First-principles data

freestanding (112)-oriented tetragonal Hf<sub>0.5</sub>Zr<sub>0.5</sub>O<sub>2</sub> (P42/nmc) thin film with a thickness of 8 cation layers, indexed on a 3.6 × 3.6 × 5.2 Å cell, Hf and Zr in alternate planes, with 1 × (O replaced by 2 F) on each face per 37 Å² cell
functional: r2SCAN+rVV10
remark: not checked against measurements; it may have no barrier to the lower form; only metastable
mean bond length of F bound to 1 cation (at the face with the lower vacuum level): 1.93 Å
mean Bader charge of F bound to 1 cation (at the face with the lower vacuum level): -0.71 e
average bond length of 3-fold coordinated O at the surface with the lower vacuum level: 2.10 Å
mean Bader partial charge of O with cation coordination number 3 at the lower-vacuum-level termination: -1.30 e